First-principles data

Calculations on rhombohedral Se₂SnTi (R-3m, #166) with DFT (r2SCAN) yield a states at the Fermi level of 0.47 per eV per atom.
With DFT (r2SCAN), we obtain for hexagonal FeZn₃ (P6₃/mmc, #194) a states at the Fermi level of 0.31 per eV per atom.
With DFT (r2SCAN), we obtain for orthorhombic GeNZr₃ (Cmcm, #63) a states at the Fermi level of 0.44 per eV per atom.
With r2SCAN+rVV10, we obtain for orthorhombic Sn₂Te₄Y (Cmcm, #63) a states at the Fermi level of 0.41 per eV per atom.
Calculations on orthorhombic Ag₂Al₄Ba (Cmmm, #65) with DFT (r2SCAN) yield a states at the Fermi level of 0.38 per eV per atom.
Calculations on rhombohedral AgPd₂Pt (R-3m, #166) with DFT (r2SCAN) yield a states at the Fermi level of 0.99 per eV per atom.
With DFT (r2SCAN), we obtain for hexagonal LaPt₅ (P6/mmm, #191) a states at the Fermi level of 0.65 per eV per atom.
Calculations on Ca2Mg2Zn (R-3m) with DFT (r2SCAN) yield a states at the Fermi level of 0.64 per eV per atom.